* Cu4CrSe4 (I-42m): r²SCAN volume 19.4 Å³ per atom
* cubic NbFeRhZn (#216): r²SCAN plasma frequency 2.22 eV, rms Fermi velocity 2.29 ×10⁵ m/s, resistivity times mean free path 24.9 ×10⁻¹⁶ Ω m²